DFT results

chlorinated α-Al2O3(0001), with 5.1 terminal Cl and 5.1 bridging OH per nm², reaction O-H* + Si2Cl6 → O-Si(SiCl3)Cl2* + HCl (first ligand exchange; SiCl3 = trichlorosilyl), 1.37 nm² cell / RPBE//r2SCAN+rVV10 (remark: not checked against measurements) / energy change on reactant adsorption (adsorbed minus separated): 0.30 eV / overall reaction energy ΔE (isolated reactants → isolated products): 3.06 eV / energy of reaction with all products still adsorbed, relative to the isolated reactants: 3.56 eV / gaseous product desorption energy: -0.50 eV
dissociation of adsorbed Ru(acac)2(CO)$_{2}$ into Ru(CH$_{3}$C(O)CHC(CH$_{2}$)O)(acac)(CO)$_{2}$* and H* over Ru(0001) at a precoverage of 3.8 NH per nm², 1.59 nm² cell, acac: acetylacetonate / r2SCAN+rVV10//rev-vdW-DF2 (remark: the same calculation in rev-vdW-DF2 missed its lab check on clean surfaces' barriers) / activation energy from the adsorbed reactant: 0.05 eV / transition-state destabilization relative to the clean surface, both energies referenced to the gas (positive = less stable): 0.80 eV
Si$_{3}$Ge (space group P-4m2) in which Sn replaces 1.04% of the Si atoms (3.8×10²⁰ cm⁻³), chemically ordered alloy, supercell of neutral dopants, mm2 dopant site with 2 Si and 2 Ge nearest neighbors, lattice constants from undoped r2SCAN, SOC not included / TASK on r2SCAN geometries (remark: not checked against measurements) / calculated band gap E$_{g}$ of the undoped host: 0.757 eV
an extra Ca atom in amorphous TiO2, charge +2, mean over cells' lowest sites / DFT-r2SCAN (remark: this method missed its lab check; a learned potential made the glass) / shortest interatomic distance from Ca: 2.22 Å
a free-standing (101) film of 6 cation layers cut from tetragonal (P42/nmc) Hf0.5Zr0.5O2, indexed on a 3.6 × 3.6 × 5.2 Å cell, Hf and Zr in alternate planes, bare, doped with 1 La for Hf and 1 F for O per 45 Å² cell, dopants in the middle layers / r2SCAN+rVV10 (remark: not checked against measurements; the doped film is only metastable) / mean La ECoN: 7.9 / mean lanthanum bond length ⟨d⟩: 2.435 Å / average net Bader charge per La atom: 2.16 e / average number of cations coordinated to F: 3 / mean fluorine bond length ⟨d⟩: 2.250 Å / average net Bader charge per F atom: -0.81 e
Al substituting for Co at the coincidence interface of B20 CoSi(001) with Ti-terminated TiN(111), substituting for Co 1.9 Å from the interface plane, one solute atom per 1.15 nm², matched at 6:15 surface cells, rotated by 0°, TiN strained by 1.5% and -2.4% / DFT-r2SCAN (remark: not checked against measurements; an idealized interface, with no sites tried inside the TiN; r2SCAN probably overstates its magnetism; the host has moments that may be an artifact; the interface was relaxed in a higher electronic state) / energy of the segregated solute minus that of the solute on a substitutional site in bulk CoSi: -0.94 eV
bare molybdenum (110) substrate, band of the rock of CH3 bonded to Si (mixed with the rock of CH3 bonded to Mo and Si; the lower in wavenumber of 2 such; one mode per cell) at the reacting site before the step Cl* + SiMe3* → SiMe3Cl (earlier: SiMe3Cl dissociates at its bond to Cl), supercell cross-section 1.1 nm² / r2SCAN+rVV10 (remark: such values missed their lab check in r2SCAN+rVV10) / band position (harmonic approximation): 724 cm⁻¹ / harmonic frequency with H replaced by D: 533 cm⁻¹
(-111)-oriented monoclinic HfO$_{2}$ after surface hydroxylation (2.3 × 10¹⁴ terminal and 2.3 × 10¹⁴ bridging OH groups/cm²), Cl atom (bonded to Si; accepting an H bond from O) of intact adsorbed SiMe2Cl2, θ = 0.76 nm⁻² / r2SCAN+rVV10 (remark: partly dissociated, with a bond stretched by over 18%; at best metastable, as a reacted form is lower) / Cl–Si bond length: 2.21 Å / acceptor···H separation in the H bond accepted from O–H: 2.33 Å / height above the topmost non-hydrogen atom of the adsorbate-free surface: 2.0 Å